| Crystal | Symmetry | Theory | K0 [GPa] |
|---|---|---|---|
| monoclinic HgIn4Te3 | P21/m, No. 11 | r2SCAN+rVV10 | 42 |
| monoclinic Lu2Ge2O7 | C2/m, No. 12 | r2SCAN | 142 |
| monoclinic Ca2AgSbO6 | P21/c, No. 14 | r2SCAN+rVV10 | 112 |
| Fe2Te4O11 | P21/c | r2SCAN+U | 38 |